We ran transition-state theory on optB88-vdW//r²SCAN+rVV10 on the reaction O-H* + Hf(NMe2)4 → O-Hf(NMe2)3* + HNMe2 (Hf(NMe2)4 = tetrakis(dimethylamido)hafnium) at a full inhibitor layer of bis(dimethylamino)dimethylsilane (bound by SiMe2(NMe2)2 + H* → SiC4H12N* + C2H7N; 2.3 per nm²), less one molecule per cell, on m-ZrO₂(1̄11) hydroxylated with 4.5 bridging OH nm⁻² (1.33 nm² cell, gas at 10 Pa) (remark: not checked against measurements; with estimated vibrations) and found that its log10 of the net rate per site in s⁻¹, ignoring competing reactions (150 °C) is 4.1, its log10 of the net rate per site in s⁻¹, ignoring competing reactions (250 °C) is 4.1 and its log10 of the net rate per site in s⁻¹, ignoring competing reactions (350 °C) is 3.1.